r2SCAN predicts that KNaCu2Br4 [#23] (remark: doubtful: two programs disagree under PBEsol) has a c lattice constant of 8.266 Å.
PBEsol predicts that Ag4SrSb2 [#166] has a D(E) averaged from about 0.2 eV below to about 0.2 eV above E_F of 0.173 states/eV per atom.